Compound & Case & Functional & Remark & Result \\
\hline
zinc selenide (100) (F$\bar{4}$3m) with a magnesium silicon arsenide (001) (I$\bar{4}$2d) overlayer, lattice match 2 & - & r²SCAN+rVV10 with HSE06 band edges & not checked against measurements & hole barrier from MgSiAs$_2$ into ZnSe 0.39 eV; electron barrier from ZnSe into MgSiAs$_2$ -0.20 eV \\
Mg_Ga at the Pt(311)/GaN(10$\bar{1}$0) interface & 2.02 x 10^14 cm^-2 & DFT-r2SCAN & the reference site may not be converged; an idealized interface; this method failed its lab check on Si and Ge & E$_{seg}$ (relative to bulk GaN) -1.33 eV \\
Ta$_2$GaC(0001) (P6$_3$/mmc) deposited on lithium bromide (100) (Fm$\bar{3}$m) & - & r²SCAN+rVV10 with HSE06 band edges & this method failed a lab check: a barrier's change between two metals on one substrate & Schottky barrier height for electrons 1.96 eV; Schottky barrier height for holes 4.17 eV \\
silver oxide (110) (Pn$\bar{3}$m) on lead zirconate (100) (Pbam) & - & r²SCAN+rVV10 & - & work of interfacial separation 1.36 J m-2; d$_{min}$ (film–substrate) 2.11 angstrom; interface dipole barrier -0.02 eV \\
barium titanate (010) (Amm2) with a silver indium sulfide (110) (I$\bar{4}$2d) overlayer & - & r²SCAN+rVV10 with HSE06 band edges & - & hole barrier from AgInS$_2$ into BaTiO$_3$ 1.86 eV; electron barrier from BaTiO$_3$ into AgInS$_2$ -0.20 eV \\
Imm2 Cu2GeTe3(121) on I4/mcm Mo5Ge3(101) & - & r²SCAN+rVV10 & - & work of interfacial separation 2.31 J m-2; d$_{min}$ (film–substrate) 2.59 angstrom; ΔΦ (Cu$_2$GeTe$_3$ relative to Mo$_5$Ge$_3$) -0.01 eV \\
niobium nitride (100) contact to monolayer WSSe (S side down) & - & r²SCAN+rVV10 & - & ideal work of separation (unrelaxed) 1.151 J m-2; interlayer distance 2.744 angstrom; contact work function 3.196 eV; shift of the vacuum level caused by the 2D overlayer 0.639 eV \\
ZrSi2 on AlAs(110) & - & DFT-r2SCAN & - & specific interface energy γ$_i$ 0.90 J m-2 \\
Ti$_3$B$_4$(001) (Immm) on zinc gallate (111) (Fd$\bar{3}$m) & - & r²SCAN+rVV10 & - & d$_{min}$ (film–substrate) 1.98 angstrom; interface dipole barrier 2.21 eV \\
lanthanum monotelluride (100) (Fm$\bar{3}$m) on cobalt(111) (Fm$\bar{3}$m) & - & r²SCAN+rVV10 & - & work of interfacial separation 1.97 J m-2; d$_{min}$ (film–substrate) 2.61 angstrom; ΔΦ (LaTe relative to Co) -2.12 eV \\
copper(001) in contact with zirconia(110) (polar orthorhombic hafnia type) & - & r²SCAN+rVV10 & - & interfacial distance 2.08 angstrom \\
yttrium scandate (001) (Pnma) on iron(110) (Im$\bar{3}$m) & - & r²SCAN+rVV10 & an idealized interface; this method failed its lab check & inverse interfacial capacitance density including ionic relaxation -0.3 m²/F; ΔEOT (relaxed ions) -0.1 angstrom \\
manganese aluminum (001) (P4/mmm) deposited on copper cadmium tin sulfide (001) (I$\bar{4}$2m) & - & r²SCAN+rVV10 with HSE06 band edges & this method failed a lab check: a barrier's change between two metals on one substrate & Schottky barrier height for electrons 0.35 eV; Schottky barrier height for holes 0.72 eV \\
Nb$_3$B$_2$(110) (P4/mbm) on aluminum phosphate (0001) (P3$_1$21) & - & r²SCAN+rVV10 & this method failed a lab check: work of separation & work of interfacial separation 2.47 J m-2 \\
a-Ga$_{0.9}$Al$_{0.1}$O$_{0.91}$N$_{0.39}$–silicon interface & - & dielectric-dependent PBE0 & a learned potential made the glass; this method failed its lab check & calculated E$_g$ (insulator) 3.426 eV \\
In in place of Ge or Si at the interface of Ti5Si3(0001) on Si0.5Ge0.5(111) & 1.88×10¹⁴ per cm² & DFT-HSE06 & another sort of site lies lower; the contact is strongly strained; an idealized interface; the same calculation in r2SCAN failed its lab check & E$_{rel}$ (Si site, Si$_{0.5}$Ge$_{0.5}$ interior, main interface site = 0) 1.55 eV; site energy for Ge-site substitution in the third atomic plane of Si$_{0.5}$Ge$_{0.5}$ (referenced to the main interfacial site) 0.80 eV; energy for Si-site substitution in the second Si$_{0.5}$Ge$_{0.5}$ atomic layer with respect to the main interfacial site 0.00 eV; E$_{rel}$ (Si site, Ti$_5$Si$_3$ interior, main interface site = 0) 1.82 eV \\
TaRu(101) (P4/mmm) on Bi$_2$MoO$_6$(110) (Pca2$_1$) & - & r²SCAN+rVV10 & - & d$_{min}$ (film–substrate) 1.86 angstrom; interface dipole barrier 0.57 eV \\
iridium monosilicide contact to silicon(001), with F segregated at the interface & - & r²SCAN with HSE06 band edges & this method failed its lab check & Schottky barrier height for electrons 0.66 eV; Schottky barrier height for holes 0.46 eV \\
Pt$_3$Sn contact to N-terminated diamond(001) & - & DFT-r2SCAN & - & specific interface energy γ$_i$ 4.27 J m-2 \\
crystalline AgTi on amorphous Al2O3 with 4.5 O/nm² between them & - & DFT-r2SCAN & a learned potential made the glass; this method failed its lab check & effective metal work function 4.063 eV \\
I4/mcm W5Si3(110) on I-42d AgInSe2(110) & - & r²SCAN+rVV10 & - & d$_{min}$ (film–substrate) 2.48 angstrom; interface dipole barrier -0.02 eV \\
In2Se3-oct on PtTe2 & - & r²SCAN+rVV10 & unreliable, as it has next to no gap & interlayer binding energy 15.03 meV/Å^2; interlayer distance 3.519 angstrom; interfacial dipole step ΔV 0.39 eV \\
zirconia(110) (Pca2$_1$) on aluminum antimonide (110) (F$\bar{4}$3m) & - & r²SCAN+rVV10 & - & work of interfacial separation 1.12 J m-2; d$_{min}$ (film–substrate) 1.77 angstrom; interface dipole barrier -1.87 eV \\
Gd$_3$GaO$_6$(110) (Cmc2$_1$) on NaHoS$_2$(0001) (R$\bar{3}$m) & - & r²SCAN+rVV10 & - & work of interfacial separation 1.08 J m-2; d$_{min}$ (film–substrate) 2.18 angstrom; interface dipole barrier 0.91 eV \\